Computed values

inverse perovskite Ba3PbO (Pm-3m) by r2SCAN -> longitudinal sound speed in the polycrystalline material 3.429 km/s, isotropic aggregate VS 2.063 km/s, Debye temperature from elastic constants 211.6 K